LiMn2O2(PO4) (P-1), element: Li | r²SCAN+U | average binding energy of the Li atoms: 4.18 eV atom⁻¹ | average voltage for complete lithium deintercalation: 4.18 V | ΔV/V0 on Li insertion (V0 = volume of the Li-free host): 7.2 % | energy above competing phases after complete Li removal: 92 meV atom⁻¹ | mean Li extraction potential from full to zero Li content: 4.18 V